Computed values

reaction Ni(Me-amd)2(g) + 4 O2(g) → Ni(s) + 4 CO2(g) + 4 HCN(g) + 7 H2(g), Me-amd: N,N'-dimethylacetamidinate
functional: ωB97M-V with measured sublimation enthalpies
remark: this method missed its lab check
heat of reaction at 298 K (ΔH): -11.61 eV

the reaction 1/2 [Cu(Me-amd)]2(g) → Cu(s) + CH3NCCH2(g) + HCN(g) + 3/2 H2(g), Me-amd: N,N'-dimethylacetamidinate
functional: ωB97M-V with measured sublimation enthalpies
remark: this method missed its lab check
heat of reaction at 298 K (ΔH): 2.66 eV

reaction ScCp3(g) + 1/2 Si2Cl6(g) + 3 H2(g) → ScSi(s) + 3 CpH(g) + 3 HCl(g)
functional: ωB97M-V with measured sublimation enthalpies and rev-vdW-DF2's formation energy of the solid
remark: this method missed its lab check
heat of reaction at 298 K (ΔH): 3.78 eV

reaction Ni(CH2CHCH2)2(g) + 14/15 Si3H8(g) → NiSi2(s) + 4/5 SiH3CH2CHCH2(g) + 9/5 C2H4(g) + 29/15 H2(g), per Ni(CH2CHCH2)2 consumed
functional: CCSD(T) with measured sublimation enthalpies and rev-vdW-DF2's formation energy of the solid
heat of reaction at 298 K (ΔH): -2.40 eV

Ti(CH3CH(CH3)O)4 + 2 SiH3CH3 → TiSi2 + 4 CH3C(CH3)O + 4 H2 + 2 CH4, with TiSi2 as the solid and all other species gaseous
functional: ωB97M(2) with measured sublimation enthalpies and rev-vdW-DF2's formation energy of the solid
remark: the same calculation in ωB97M-V missed its lab check
heat of reaction at 298 K (ΔH): 3.99 eV

reaction MoH2Cp2(g) + 2 SiHCl3(g) + 3 H2(g) → MoSi2(s) + CpH(g) + 3/2 C2H4(g) + C2H2(g) + 6 HCl(g)
functional: CCSD(T) with measured sublimation enthalpies and rev-vdW-DF2's formation energy of the solid
heat of reaction at 298 K (ΔH): 4.52 eV

reaction MoO2(acac)2(g) + Al(CH3)3(g) → Mo(s) + Al(acac)(CH3)2(g) + 1/2 CH3C(O)CHCCH2(g) + 7/2 HCHO(g), acac: acetylacetonate
functional: CCSD(T) with measured sublimation enthalpies
heat of reaction at 298 K (ΔH): 2.76 eV

reaction 3 Al(C2H5)3(g) + RhF6(g) → RhAl(s) + 2 AlF3(g) + 9 C2H4(g) + 9/2 H2(g)
functional: CCSD(T) with measured sublimation enthalpies and rev-vdW-DF2's formation energy of the solid
heat of reaction at 298 K (ΔH): -13.88 eV

reaction Ir(hfac)(CO)2(g) + 5/4 N2H4(g) → Ir(s) + CF3CHO(g) + 2 HCN(g) + 3 CO(g) + 1/4 N2(g) + 3 HF(g), hfac: hexafluoroacetylacetonate
functional: ωB97M(2) with measured sublimation enthalpies
remark: the same calculation in ωB97M-V missed its lab check
heat of reaction at 298 K (ΔH): 1.81 eV

reaction Co(iPr-dad)2(g) + SiH4(g) → CoSi(s) + iPr-dad(g) + CH3CH(CH3)NCCHNC(CH3)CH3(g) + 3 H2(g), iPr-dad: 1,4-diisopropyl-1,4-diazabutadiene
functional: ωB97M-V with measured sublimation enthalpies and rev-vdW-DF2's formation energy of the solid
remark: this method missed its lab check
heat of reaction at 298 K (ΔH): 0.61 eV

the reaction Ni(acac)2(g) + SiH4(g) → NiSi(s) + 2 Hacac(g) + H2(g), Hacac: acetylacetone (enol), acac: acetylacetonate
functional: CCSD(T) with measured sublimation enthalpies and rev-vdW-DF2's formation energy of the solid
heat of reaction at 298 K (ΔH): -1.43 eV

reaction of one gaseous WO2Cl2 with 3 gaseous SiH4 to give solid tungsten plus one gaseous SiCl2, 2 gaseous SiO and 6 gaseous H2
functional: CCSD(T) with measured sublimation enthalpies
heat of reaction at 298 K (ΔH): 2.91 eV

reaction 5 MoH2Cp2(g) + 3 SiH3N(CH3)2(g) → Mo5Si3(s) + 10 CpH(g) + 3 CH3NCH2(g) + 6 H2(g)
functional: ωB97M-V with measured sublimation enthalpies and rev-vdW-DF2's formation energy of the solid
remark: this method missed its lab check
heat of reaction at 298 K (ΔH): -1.17 eV

reaction WOCl4(g) + 4 SiH2Cl2(g) → WSi2(s) + SiCl4(g) + SiCl3OH(g) + H2(g) + 5 HCl(g)
functional: CCSD(T) with measured sublimation enthalpies and rev-vdW-DF2's formation energy of the solid
heat of reaction at 298 K (ΔH): -1.18 eV

reaction Ru(PhEt)(chd)(g) + 35/6 O3(g) → Ru(s) + C6H6(g) + 8 CO2(g) + 9/2 H2(g) + 3/2 H2O(g), PhEt: ethylbenzene, chd: 1,3-cyclohexadiene
functional: CCSD(T) with measured sublimation enthalpies
heat of reaction at 298 K (ΔH): -46.30 eV

reaction PtF6(g) + 6 CH3CH2I(g) + 3 H2(g) → Pt(s) + 6 C2H4(g) + 6 HF(g) + 6 HI(g)
functional: ωB97M-V with measured sublimation enthalpies
remark: this method missed its lab check
heat of reaction at 298 K (ΔH): -5.71 eV